Computed values

PBE gives HfGeSi2N4O2 (P1) (remark: doubtful: it includes the strain energy of another functional's geometry) a ΔE_mix vs. Cc GeSiN2O and Cc HfSiN2O of 32.76 meV per atom.